1. Al6As5Sb in C222, neutral Al vacancy (next to 3 As and 1 Sb), 24-atom cell, from the pure elements: r2SCAN meta-GGA defect formation energy 3.84 eV